| compound | space group | functional | remark | result |
|---|---|---|---|---|
| orthorhombic silver thiophosphate | Pmn2_1 | r2SCAN meta-GGA | signs depend on the cell's orientation | ions' part of the Pockels coefficient (r33) 2.32 pm/V; ions' part of the Pockels coefficient (r13) -2.27 pm/V; ions' part of the Pockels coefficient (r51) -1.46 pm/V; ions' part of the Pockels coefficient (r23) -0.98 pm/V; ions' part of the Pockels coefficient (r42) -0.66 pm/V |
| Ag2CdGeS4 | I-42m | r2SCAN meta-GGA | signs depend on the cell's orientation | ions' part of the Pockels coefficient (r41) 1.95 pm/V; ions' part of the Pockels coefficient (r63) 1.22 pm/V |